Simulation summary

LDA run on BaTa2O6 (P-31m) (remark: without LO-TO splitting) finished: maximum zone-center phonon frequency (no LO-TO splitting) = 775 cm-1